Simulation summary

Compound, Space group, Case, Theory, Result
Co2 Ni1 Pt1 Si4, Pm, uniaxial strain ε = +2.4% along [010], r2SCAN meta-GGA, longest Ni bond length in the first coordination shell 2.834 Å; mean ε_trans -0.751 %
Co1 H1 Se2, Cmcm, at a pressure of 5 GPa, DFT (PBEsol), mean atomic volume 15.3 Å³/atom
Al1 In4 P3 Sb2, Cm, -, DFT (PBEsol), enthalpy of formation -0.16 eV/atom
Re1 S2 Te2 V1, P6̄m2, -, rev-vdW-DF2, total magnetic moment per atom 0.15 μB per atom
HFeSe2, Pnnm, +2.4% biaxial strain in the (001) plane, DFT (PBEsol), unit cell dimension a 5.326 Å; lattice constant b 5.935 Å; cell parameter along the c axis 3.556 Å; mass density 6.346 g/cc; avg. NN distance r_NN 1.883 Å; d_min(Se–first shell) 1.719 Å
Hf1 O4 Si1, Cmmm, -, DFT (PBE), lowest zone-center optical phonon frequency (negative if imaginary) 152.1 cm-1
Hf1 O6 Sn1 Sr2, I4/m, -, SevenNet-0+D3(BJ) (machine-learned potential), lowest zone-center optical phonon frequency (negative if imaginary) -80.77 cm-1
Cd5 S3 Se3 Zn1, P3m1, -0.5% biaxial strain parallel to (0001), r2SCAN meta-GGA, perpendicular strain ε_⊥ along the (0001) normal 0.429 %